DFT results

Sc7Pt2Te2 (Imm2) was studied in r2SCAN+rVV10, where its bulk modulus B0 equals 86 GPa.
Within r2SCAN+U, LiTiVO4 (P4322) is found to have a bulk modulus B0 of 130 GPa.
YNi6Si4 (P-6m2) was studied in r²SCAN, where its bulk modulus B0 equals 186 GPa.
Within r²SCAN, Fe5Ni6Si (C2/m) is found to have a bulk modulus B0 of 193 GPa.